DFT results

Calculations on SrGeP$_2$O$_8$ (space group C2/m) (+1.2% biaxial strain in the (001) plane) with DD-r2SCANH yield an energy at which optical absorption first reaches 10 per micrometre of 9.485 eV, a R at 589 nm of 4.839 %, a 589 nm refractive index of 1.564, an optical extinction coefficient at a wavelength of 589 nm of 0.000, a 193 nm refractive index of 1.649 and an optical extinction coefficient at a wavelength of 193 nm of 0.000.
With HSE06, we obtain for NdSF (space group P4/nmm) an energy at which optical absorption first reaches 10 per micrometre of 2.216 eV, a R at 589 nm of 28.87 %, a 589 nm refractive index of 3.318, an optical extinction coefficient at a wavelength of 589 nm of 0.117, a 193 nm refractive index of 2.554 and an optical extinction coefficient at a wavelength of 193 nm of 0.407. In the lab, it shows a refractive index of 2.04 (at 589 nm, middle principal value).
Calculations on Pb$_4$HgSeTe$_4$ (space group I4/mmm) with SCAN yield an energy at which optical absorption first reaches 10 per micrometre of 1.087 eV, a R at 589 nm of 65.10 %, an optical extinction coefficient at a wavelength of 589 nm of 4.624, a 193 nm refractive index of 1.168 and an optical extinction coefficient at a wavelength of 193 nm of 1.177.
Calculations on ordered Ti$_{0.5}$Zr$_{0.5}$O$_2$ (space group C2/m) (+3% uniaxial strain along [001], other dimensions held) with r²SCAN yield an energy at which optical absorption first reaches 10 per micrometre of 3.804 eV, a R at 589 nm of 15.43 %, a 589 nm refractive index of 2.294, an optical extinction coefficient at a wavelength of 589 nm of 0.000, a 193 nm refractive index of 2.182 and an optical extinction coefficient at a wavelength of 193 nm of 1.201. Experimentally, Ti0.5Zr0.5O2 (Pbcn) has a refractive index of 2.2 (film, at 500 nm).
Calculations on Hg$_3$GeO$_4$ (space group P1) with HSE06 yield an energy at which optical absorption first reaches 10 per micrometre of 3.461 eV, a R at 589 nm of 15.38 %, a 589 nm refractive index of 2.290, an optical extinction coefficient at a wavelength of 589 nm of 0.000, a 193 nm refractive index of 1.853 and an optical extinction coefficient at a wavelength of 193 nm of 1.061.
Calculations on CaMgGe (space group P$\bar{6}$2m) (+1.6% uniaxial strain along [0001]) with SOGGA11 yield an energy at which optical absorption first reaches 10 per micrometre of 1.493 eV, a R at 589 nm of 57.70 %, a 589 nm refractive index of 4.573, an optical extinction coefficient at a wavelength of 589 nm of 3.490, a 193 nm refractive index of 0.815 and an optical extinction coefficient at a wavelength of 193 nm of 1.704.
With HSE06, we obtain for SiC2N4 (space group Pn-3m) (+1.2% biaxial strain in the (111) plane) an energy at which optical absorption first reaches 10 per micrometre of 5.769 eV, a R at 589 nm of 5.391 %, a 589 nm refractive index of 1.605, an optical extinction coefficient at a wavelength of 589 nm of 0.000, a 193 nm refractive index of 2.386 and an optical extinction coefficient at a wavelength of 193 nm of 1.280.
With r²SCAN, we obtain for Be$_6$CdHgSe$_8$ (space group F$\bar{4}$3m) (on the lattice of Be6CdHgS8) an energy at which optical absorption first reaches 10 per micrometre of 3.545 eV, a R at 589 nm of 21.86 %, a 589 nm refractive index of 2.756, an optical extinction coefficient at a wavelength of 589 nm of 0.000, a 193 nm refractive index of 3.361 and an optical extinction coefficient at a wavelength of 193 nm of 2.044.
With HSE06, we obtain for Pb$_4$O$_2$TeSe (space group Amm2) an energy at which optical absorption first reaches 10 per micrometre of 1.842 eV, a R at 589 nm of 45.83 %, a 589 nm refractive index of 4.569, an optical extinction coefficient at a wavelength of 589 nm of 1.650, a 193 nm refractive index of 1.105 and an optical extinction coefficient at a wavelength of 193 nm of 1.953.
With r²SCAN, we obtain for coesite (SiO2) (space group C2/c) (+2% biaxial strain in the (100) plane) an energy at which optical absorption first reaches 10 per micrometre of 8.272 eV, a R at 589 nm of 5.021 %, a 589 nm refractive index of 1.578, an optical extinction coefficient at a wavelength of 589 nm of 0.000, a 193 nm refractive index of 1.723 and an optical extinction coefficient at a wavelength of 193 nm of 0.000. As measured, unstrained SiO2 (coesite, C2/c) has a refractive index of 1.59 (at 589 nm, single listed index).
With HSE12, we obtain for CsCuSe (space group P6$_3$/mmc) an energy at which optical absorption first reaches 10 per micrometre of 2.826 eV, a R at 589 nm of 18.77 %, a 589 nm refractive index of 2.502, an optical extinction coefficient at a wavelength of 589 nm of 0.236, a 193 nm refractive index of 2.058 and an optical extinction coefficient at a wavelength of 193 nm of 1.171.
With r²SCAN, we obtain for Ba$_3$V$_2$O$_8$ (space group R$\bar{3}$m) (+1% uniaxial strain along [1-100]) an energy at which optical absorption first reaches 10 per micrometre of 4.340 eV, a R at 589 nm of 12.88 %, a 589 nm refractive index of 2.119, an optical extinction coefficient at a wavelength of 589 nm of 0.000, a 193 nm refractive index of 2.132 and an optical extinction coefficient at a wavelength of 193 nm of 0.916.
With PBEsol, we obtain for Li$_3$AsO$_4$ (space group P$\bar{4}$3n) (-3% biaxial strain in the (001) plane) an energy at which optical absorption first reaches 10 per micrometre of 4.833 eV, a R at 589 nm of 9.126 %, a 589 nm refractive index of 1.866, an optical extinction coefficient at a wavelength of 589 nm of 0.000, a 193 nm refractive index of 2.075 and an optical extinction coefficient at a wavelength of 193 nm of 0.802.
With B3PW91, we obtain for 6H-SiC (space group P63mc) (+0.75% shear strain between [1-100] and [11-20]) an energy at which optical absorption first reaches 10 per micrometre of 5.890 eV, a R at 589 nm of 18.26 %, a 589 nm refractive index of 2.492, an optical extinction coefficient at a wavelength of 589 nm of 0.000, a 193 nm refractive index of 3.500 and an optical extinction coefficient at a wavelength of 193 nm of 0.284. Experimentally, unstrained SiC (α, 6H, P63mc) has a refractive index of 2.67.
Calculations on YbI$_2$ (space group Pnnm) (+3.6% shear strain between [001] and [100]) with r²SCAN yield an energy at which optical absorption first reaches 10 per micrometre of 5.010 eV, a R at 589 nm of 11.69 %, a 589 nm refractive index of 2.039, an optical extinction coefficient at a wavelength of 589 nm of 0.000, a 193 nm refractive index of 2.567 and an optical extinction coefficient at a wavelength of 193 nm of 1.473.
Calculations on RbKNaAs (space group P6$_3$mc) (on the lattice of RbKNaSb) with HSEsol yield an energy at which optical absorption first reaches 10 per micrometre of 1.718 eV, a R at 589 nm of 37.15 %, a 589 nm refractive index of 3.049, an optical extinction coefficient at a wavelength of 589 nm of 1.735, a 193 nm refractive index of 0.875 and an optical extinction coefficient at a wavelength of 193 nm of 0.594.